Gold-site silver in YAuZn4 [P6/mmm, #191] (25% Ag) was studied in GGA-PBE, where its lattice constant a equals 4.409 Å, its lattice constant c equals 6.375 Å, its mean distance from the doped site to its 14 nearest neighbours equals 2.955 Å and its change in volume per atom equals 0.446 %.
WP2 (100) [C2/m, #12] (11.2 Å film) was studied in GGA-PBE, where its mean distance to the nearest neighbour equals 2.421 Å, its distance between the film's outermost nuclei equals 9.516 Å and its shortest distance between two atoms equals 2.249 Å.
A nanosheet of BiSb3Se2Te4 [Pm, #6] (2 layers) was studied in PBE+D3(BJ), where its mean distance to the nearest neighbour equals 2.937 Å, its height between the outermost atoms equals 17.17 Å and its mean spacing of the layers equals 9.846 Å.
A neutral indium-site vacancy in AlInO3 [R3c, #161] (40-atom cell, from the pure elements) was studied in LDA (remark: doubtful: it includes the strain energy of another functional's geometry), where its defect formation energy equals 8.97 eV.
YSc2N3 (10-10) [P-3m1, #164] (5.6 Å film) was studied in GGA-PBEsol, where its density of states within about 0.2 eV of the Fermi level equals 0.447 states/eV per atom.
A neutral oxygen-site vacancy (site 2 of 5) in ordered Mg0.2Zn0.8O [R3m, #160] (30-atom cell) was studied in GGA-PBE, where its mean outward shift of the defect site's first shell of neighbours equals -0.059 Å and its largest shift of a host atom equals 0.275 Å.
Within SevenNet-l3i5 (machine-learned potential), ScInGeSiO7 [P1, #1] is found to have a volume of 12.6 Å³/atom.
SnHf3O8 (001) [Immm, #71] (10.2 Å film) was studied in GGA-PBE, where its ionization energy equals 7.07 eV.